At the r2SCAN level, In3P2As [Pmn2_1, no. 31] shows a hole mass (harmonic mean over directions) of 0.128 m_e, a shear modulus (Hill average) of 32.78 GPa, a Young's modulus (Hill average) of 84.13 GPa, a Poisson's ratio (Hill average) of 0.283 and a Vickers hardness (empirical estimate) of 4.949 GPa.
According to AM05, ordered Cs0.25K0.25Rb0.5MgBi [I4mm, no. 107] has a hole mass (harmonic mean over directions) of 0.406 m_e.
According to PBEsol, GaAgC4P2N2 [Cmm2, no. 35] has a hole mass (harmonic mean over directions) of 1.934 m_e.
According to PBEsol, AgBF4 [Cmcm, no. 63] (remark: doubtful) has a hole mass (harmonic mean over directions) of 4.479 m_e.
At the EV93 level, ordered Sc0.4In0.2Al0.4N [R3m, no. 160] shows a hole mass (harmonic mean over directions) of 0.649 m_e.
According to r2SCAN+D3(BJ)-ATM, ordered Mg0.5Cd0.25Zn0.25Se [Pmm2, no. 25] (remark: doubtful) has a hole mass (harmonic mean over directions) of 0.480 m_e.
At the r2SCAN level, ordered In0.5Ga0.5SbO4 [P-1, no. 2] shows a hole mass (harmonic mean over directions) of 1.491 m_e, a highest zone-centre vibration of the computed cell of 787.9 cm⁻¹ and an energy of mixing from GaSbO4 and InSbO4 in the P21/c structure of 15.23 meV/atom.
At the r2SCAN level, HgLi2SiSe4 [I-42m, no. 121] shows a hole mass (harmonic mean over directions) of 1.314 m_e.